r2SCAN predicts that Pd$_{2}$PtNiSi$_{4}$ (Amm2, no. 38) has a volume of 13.6 Å3/atom.
SG4 predicts that ZrPd$_{5}$Zn (P4/mmm, no. 123) has a compression modulus of 161 GPa.